formula & symmetry & system & theory & remark & initial-state shift in Ga 2p core-electron binding energy (ΔCEBE) from its perfect-crystal value, for a single atom 1.9 Å from the defect center [eV] & initial-state shift in Ga 2p core-electron binding energy (ΔCEBE) from its perfect-crystal value, for a single atom 2.0 Å from the defect center [eV] & initial-state shift in Ga 2p core-electron binding energy (ΔCEBE) from its perfect-crystal value, for a single atom 2.7 Å from the defect center [eV] & initial-state shift in Ga 2p core-electron binding energy (ΔCEBE) from its perfect-crystal value, for a single atom 3.1 Å from the defect center [eV] & initial-state shift in Ga 2p core-electron binding energy (ΔCEBE) from its perfect-crystal value, for a single atom 3.2 Å from the defect center [eV] \\
\hline
β-Ga$_2$O$_3$ & C2/m, No. 12 & carbon in an interstitial position, charge 0, on the O site with 3 Ga at 1.84 to 1.94 Å & r2SCAN & such values missed their lab check, which had only other elements & -0.03 & -0.18 & 0.13 & 0.01 & 0.05 \\